Simulation summary

HSE run on cubic AsGa, substitutional Au on the Ga site (Au_{Ga}), charge 0, spin 1, about C3v symmetry, nucleus: As with 4 Ga at 2.45 Å, 6.26 Å from the atom with the most spin, mean of 3 alike (remark: the ground state is unsure; sensitive to the k-mesh) finished: ⁷⁵As nuclear quadrupole coupling constant = -3.34 MHz, η = 0.68, ∫(ρ↑ − ρ↓) dV over the atom's Voronoi cell = 0.021 electrons, s contribution to the site's PAW-sphere spin magnetisation = 0.001 electrons, atomic p spin population ρ_p (PAW sphere) = 0.013 electrons